First-principles data

- Rh(hfac)(CO)2 adsorbed on Rh(111) precovered with 7.6 O per nm², 1.57 nm² cell, hfac: hexafluoroacetylacetonate: rev-vdW-DF2 (remark: this method missed its lab check on clean surfaces; the layer rearranges into a higher form than its reference, and a lower one may exist; the layer has a lower arrangement that the search missed; the search may have missed a lower arrangement of the layer) adsorption energy (negative if bound) -1.91 eV, change in adsorption energy from the clean surface (positive if weaker) 1.47 eV
- bare WC(0001), ending in W, recoil ejection of W from the surface, kick along the outward normal to the W atom, which has 3 W-C bonds to the surface and is outermost, 0.88 nm² cell at 0 K: PBEsol on r2SCAN geometries (remark: not checked against measurements; the free atom's calculated spin isn't the real one's) frozen-atom removal energy (to take neutral W far away with every atom frozen) 13.58 eV
- wurtzite gallium mononitride, lithium-manganese pair ($\mathrm{Li_{i}}$–$\mathrm{Mn_{Ga}}$), charge +1, spin 2, about C1 symmetry, nucleus: Ga with 4 N at 1.93 to 1.99 Å, 3.06 Å from the atom with the most spin: DD-PBE0 on HSE06 geometries (remark: the isotropic part lacks core polarization) isotropic ⁶⁹Ga hyperfine coupling a 15.8 MHz, axial ⁶⁹Ga hyperfine coupling b (A∥ = a + 2b) 1.09 MHz
- amorphous SiO2 with 1.4 free OH per nm², one impact of a neutral 25 eV H atom, incident along the normal, on a line that passes 0.34 Å from O 0.6 Å below the top and 1.46 Å from Si 1.2 Å below the top, slab at 0 K, depths below the host's highest atom, negative above it: r2SCAN molecular dynamics (remark: one trajectory, not a mean; a learned potential made the glass) gain in potential energy (at 5.2 fs) 1.18 eV, gain in potential energy (at 6.2 fs) 0.22 eV, gain in potential energy (at 15.8 fs) 1.11 eV, gain in potential energy (at 26.4 fs) 3.57 eV, gain in potential energy (at 37.8 fs) 2.57 eV, gain in potential energy (at 48 fs) 2.30 eV
- gas-phase reaction Rh[MeC(NMe)2](CO)$_2$ + O → Rh(CH$_3$NC(CH$_3$)NCH$_2$)(CO)$_2$ + OH, Me-amd: N,N'-dimethylacetamidinate: PBE0-D3(BJ)//ωB97X-D3(BJ) (remark: the same calculation in ωB97M-V missed its lab check on activation energies) activation enthalpy at 298 K (from separated reactants, triplet path) -58.9 kJ/mol
- clean Pt(111) surface, surface Pt atom (bonded to 9 Pt, and to 2 Si of the adsorbate; 0.2 Å above the adsorbate-free surface's top heavy atom) beside reacted Si2H6 (split into 2 × SiH (on Pt) and 4 × H (on Pt)), coverage 0.94 per nm²: r2SCAN on r2SCAN+rVV10 geometries (remark: other products may be lower) Bader charge of Pt (ground state) -0.82 e, Bader charge of Pt (with the core hole, counting its charge) -0.64 e
- amorphous In-Ga-Zn oxide (In:Ga:Zn = 1:4:1), Ga atom (bonded to 5 O; 2.55 Å from the defect) at interstitial H (charge -1; as a hydroxyl; nearest metals Ga at 2.3 Å, Ga at 2.5 Å, Ga at 2.5 Å, Ga at 2.6 Å and Ga at 2.7 Å): HSE06 on r2SCAN geometries (remark: such values missed their lab check; a learned potential made the glass; it may ionize in a larger cell; metals trap two of the electrons, and in HSE06 such forms are almost never as stable as charge +1) quadrupole coupling C_Q of ⁷¹Ga -11.2 MHz
- bare Ir(111) surface, ordered monolayer of the phosphonic acid C6H7O3P (R-PO(OH)2 → RPO3* + H2, R = phenyl), 4.49 molecules per nm², 2 per cell: rev-vdW-DF2 (remark: not checked against measurements; a thicker slab probably binds a little more strongly) reaction energy per molecule (from the uncoated surface and the gas, negative if favourable) -1.26 eV, reaction energy per area (from the uncoated surface and the gas, negative if favourable) -5.7 eV/nm²
- bare Ti(0001) surface, ordered monolayer of the carboxylic acid C11H5F17O2 (R-COOH → RCOO* + ½ H2, R = 1H,1H,2H,2H-perfluorodecyl): rev-vdW-DF2 (remark: not checked against measurements; r2SCAN+rVV10's magnetism here may be an artefact; a small difference, which magnifies errors; at one density or more, a carboxylate has bent over, and binds through its carbon too; at one density or more, without spin, though the layer may be magnetic) reaction energy per added molecule (on going from 2.25 to 2.69 per nm², negative if favourable) -5.7 eV, reaction energy per added molecule (on going from 2.69 to 3.37 per nm², negative if favourable) -5.4 eV
- bare β-Si$_3$N$_4$ (0001) surface, Si atom (bonded to 3 H and N) of intact adsorbed SiH3(NiPr2), coverage 0.67 per nm²: r2SCAN ΔSCF on r2SCAN+rVV10 geometries (remark: its lab check passed, but had no case like this; the surface is metastable, as it has a lower form; at best metastable, as a reacted form is lower) core-level Si 2p3/2 binding energy (from the vacuum level of the adsorbate-free surface, calibrated to one measured line) 107.62 eV, core-level Si 2p3/2 binding-energy shift (relative to the substrate's own line) 0.81 eV, initial-state part of the Si 2p3/2 shift (relative to the substrate's own line) 0.75 eV, final-state (screening) part of the Si 2p3/2 shift (relative to the substrate's own line) 0.06 eV
- hydroxylated m-HfO$_2$($\bar{1}$11) surface with 2.3 nm⁻² terminal and 2.3 nm⁻² bridging OH, reaction O-H* + BCl3 → O-BCl2* + HCl (first ligand exchange), 1.31 nm² cell: r2SCAN+rVV10 (remark: includes a rearrangement of the surface; other bonds change too) zero-point correction to the adsorption energy before reaction 0.08 eV
- a-InGaZnO$_4$ (6.9 OH/nm²), loss peak (mostly the O-H stretch of hydrogen-bonded OH bonded to Ga and In) in the infrared difference spectrum (after less before, reacting groups only, field normal to the surface, 20 cm-1 line width) of the step O-H* + O-AlMe2* → (O)2AlMe* + CH4 (earlier: AlMe3 monomer binds at O-H and loses Me as CH4), 1.2 nm² cell: r2SCAN+rVV10 (remark: such values missed their lab check in r2SCAN+rVV10; one small patch, and a learned potential made the glass; noisy force constants; the product may have lower forms) harmonic wavenumber 3444 cm-1